Simulation summary

| compound | system | functional | remark | work function Φ [eV] |
|---|---|---|---|---|
| GeMoTe3 | sheet | PBE | not the ground state; doubtful: a missing or small moment may come from starting with too little spin, or none | 4.55 |
| ordered W0.5Mo0.5O3 | 2D sheet, biaxial strain ε∥ = +1% | PBEsol | doubtful | 8.44 |
| NbWS2Se2 | 2D sheet, biaxial strain ε∥ = -0.75% | r2SCAN+SOC | doubtful | 5.53 |
| HfSTe | 2D sheet | PBE | - | 4.94 |
| Ni2AsI | sheet | rSCAN | doubtful | 5.36 |
| LuNbS6 | 2D sheet, uniaxially strained in-plane by -1.5%, normal to a shortest lattice vector | PBE | - | 5.79 |
| WTe2 | 2D sheet, biaxial strain ε∥ = -1.5% | PBE | - | 4.30 |
| TaSe2 | 2D sheet | PBE | - | 5.39 |
| C | 2D sheet | PBE | doubtful | 4.34 |
| NaGaSe2 | sheet, on the lattice of InGaSe2 | PBEsol | doubtful | 5.11 |
| HfTi2Se6 | 2D sheet | PBEsol | - | 5.33 |
| Sr2CuO2I2 | 2D sheet, biaxial strain ε∥ = -1% | PBEsol | - | 6.26 |
| Bi2TeI2 | sheet | LDA | - | 4.74 |
| NbMoS3Se | 2D sheet, biaxial strain ε∥ = +0.5% | PBEsol | doubtful | 5.96 |
| TiMoTe4 | 2D sheet, uniaxially strained by +1% along a shortest lattice vector | PBEsol | doubtful | 5.01 |
| TiVSe2Te2 | 2D sheet, biaxial strain ε∥ = -1% | LDA | doubtful | 4.74 |
| MoReS4 | sheet, +1.6% biaxial strain in its plane | PBE | - | 4.42 |
| TiSe2 | sheet, on the lattice of TiS2 | PBE | - | 5.24 |
| TaSnTe4 | sheet | PBE | - | 4.85 |
| ZrPtSe3Te | 2D sheet | PBE | - | 4.40 |
| TiMoSeTe3 | sheet | WC | doubtful | 5.09 |
| CrTe2 | 2D sheet | PBEsol | - | 4.87 |
| Ta3NbS8 | sheet, +3% biaxial strain in its plane | r²SCAN | - | 6.14 |
| Ga2Se2Te | 2D sheet | revPBE | doubtful | 4.79 |